DFT (r2SCAN) predicts that WFe2Ni (space group P4/mmm) (-1.6% biaxial strain in the (001) plane) has a V/N of 11.7 Å³ per atom.
DFT (r2SCAN) predicts that tetragonal FePt3Pd12 (space group P4/mmm, no. 123) (at 5 GPa) has a magnetic moment per atom of 0.52 Bohr magnetons per atom.
HSE06+D3 predicts that trigonal Cd2Al2Se3Te2 (space group P-3m1, no. 164) (+3% biaxial strain in the (0001) plane) has a calculated bandgap of 1.79 eV.
PET-OMAD-S (machine-learned potential) predicts that monoclinic PbSn2CdS4 (space group P2/m, no. 10) has a V/N of 23.2 Å³ per atom.
DFT (LDA) gives orthorhombic Al4N2AsSb (space group Pmm2, no. 25) (+2% biaxial strain in the (100) plane, other dimensions held) a density of electronic states g(E) within roughly 0.2 eV on either side of the Fermi level of 0.229 states/eV per atom.
rev-vdW-DF2 gives NaCuBi2O2S2 (space group P-4m2) a V/N of 17.2 Å³ per atom.
DFT (PBEsol) predicts that tetragonal LiKSO4 (space group I-4, no. 82) has a formation energy from the elements of -1.98 eV/atom.
PET-OMat-S (machine-learned potential) predicts that tetragonal NaRuFeP2 (space group I-4m2, no. 119) (remark: without LO-TO splitting) has a top zone-centre optical mode of 413 cm-1.
DFT (PBEsol) predicts that tetragonal Li2CdSiSe4 (space group I-42m, no. 121) has a V/N of 23.4 Å³ per atom.
SevenNet-l3i5 (machine-learned potential) gives tetragonal CeCoNiSb2 (space group P4/nmm, no. 129) a V/N of 19.6 Å³ per atom.
DFT (r2SCAN) gives trigonal PbHg5S4Se2 (space group P3m1, no. 156) (on the lattice of PbCd5S4Se2) a nearest-neighbor distance averaged over all atoms of 2.598 Å and a ⟨d⟩ from the Hg site to its 4 NNs of 2.581 Å.
SOGGA predicts that cubic MnRhTe (space group F-43m, no. 216) has a frequency of the lowest Γ-point optical mode (negative values denote imaginary frequencies) of 175.3 cm-1.
LAK predicts that rhombohedral RbFeF6 (space group R-3m, no. 166) has a hole effective mass (harmonic mean over directions) of 3.981 m_e and a largest single-site spin moment (m_max) of 2.630 μ_B.
HSEsol predicts that CoGa2 (space group P4/mmm) has a calculated bandgap of 0.00 eV.
HSEsol predicts that tetragonal CaFeC (space group P4/nmm, no. 129) has a density of electronic states g(E) within roughly 0.2 eV on either side of the Fermi level of 0.241 states/eV per atom.
r²SCAN+D3(BJ) predicts that ZrTeSe4 (space group C2/m) has an electron effective mass m* of 0.16 m_e.
MS2 predicts that Ba2HFBr2 (space group P-4m2) has a calculated bandgap of 4.34 eV.
DFT (r2SCAN) predicts that CaIr2In7 (space group I4/mmm) has a formation energy from the elements of -0.35 eV/atom.
PET-MAD-S 1.6 (machine-learned potential) gives YRu3Si2 (space group P6/mmm) (+1% biaxial strain in the (10-10) plane) a strain energy of 3.145 meV/atom and an average in-plane stress (tensile positive) of 3.232 GPa.
EV93 gives triclinic BaAg2SiTeS2Se (space group P1, no. 1) a hole effective mass (harmonic mean over directions) of 0.387 m_e.
MGGAC gives orthorhombic Ti4NiCu3 (space group Pmm2, no. 25) a density of electronic states g(E) within roughly 0.2 eV on either side of the Fermi level of 0.594 states/eV per atom.
SevenNet-l3i5 (machine-learned potential) predicts that Hf5Mo2 (space group I4/mmm) has a V/N of 20.8 Å³ per atom.
DFT (r2SCAN) predicts that hexagonal FePdS2 (space group P-6m2, no. 187) (-3% uniaxial strain along [0001]) (remark: doubtful) has a V/N of 15.8 Å³ per atom.
DFT (PBEsol) gives orthorhombic Y2Cu3RhB4C2 (space group C222, no. 21) a density of electronic states g(E) within roughly 0.4 eV on either side of the Fermi level of 0.376 states/eV per atom.